Simulation summary

In$_2$Ga$_4$AlSb$_7$ in Imm2, orthorhombic; PET-OMAD-S+D3(BJ) (machine-learned potential); formation enthalpy 0.0 eV atom⁻¹